Calculated properties

| Compound | Symmetry | Functional | Remark | Result |
|---|---|---|---|---|
| Mg4Rh2PdAg | R-3m | r2SCAN | - | intensity reflection coefficient at 450 nm 50 %; intensity reflection coefficient at 550 nm 59 %; intensity reflection coefficient at 633 nm 61 %; intensity reflection coefficient at 650 nm 61 % |
| strontium manganese fluoride (SrMnF5) | C2/c, monoclinic | r²SCAN+U | elastically unstable | crystallographic density D_x 3.94 g cm⁻³ |
| TlDyP2Se6 | P21, monoclinic | r²SCAN+rVV10 | - | bulk elastic modulus 30 GPa |
| lead titanium oxide (PbTiO3) | P21/m, monoclinic | r²SCAN shifted to the HSE06 gap | - | photon energy at which the direct absorption coefficient reaches 1 μm⁻¹ 4.15 eV; calculated excess of the optical onset over the energy gap 0.08 eV; photon energy at which the direct absorption coefficient reaches 10 μm⁻¹ 4.51 eV; direct-transition absorption coefficient α(589 nm) 0.00 per μm; ideal solar cell efficiency for a 0.5 μm thick absorber with direct absorption only 0.0 % |
| Ag6AuZn | Amm2 | r2SCAN | - | interband ε_2 at 3 eV 2.0; interband ε_2 at 5 eV 3.9 |
| intermetallic Zr3Pd4Zn2 | C2/m, monoclinic | r2SCAN | - | electronic density of states at the Fermi level N(E_F) 0.64 per eV per atom |
| C20H24Cl4N6Zn2 | P-1, triclinic | HSE06 | - | calculated min. direct gap 3.80 eV; calculated E_g^SOC 3.77 eV |
| Fe2Ni5Ir | Pbam | r2SCAN | - | site-resolved magnetic moment (Fe) 3.20 μ_B; site-resolved magnetic moment (Ir) 0.61 μ_B |